Formula  System  Method  Remark  ΔE_B(Ru 3d5/2) relative to the substrate line [eV]  Ru 3d5/2 CLS in the initial-state approximation, relative to the substrate peak [eV]  Screening component of the substrate-referenced ruthenium 3d5/2 binding-energy shift [eV]
pristine RuAl (110) facet  surface Ru atom (bonded to H, 6 Al and 4 Ru, and to C of the adsorbate; level with the adsorbate-free surface's top heavy atom) beside reacted Sn(NMe2)4 (split into C6H18N3Sn (on Al and Ru) and C2H6N (on Al and Ru)), adsorbate coverage of 1.00 per nm²  r²SCAN ΔSCF on r²SCAN+rVV10 geometries  its lab check passed, but had no case like this; other products may be lower  -0.10  -0.03  -0.07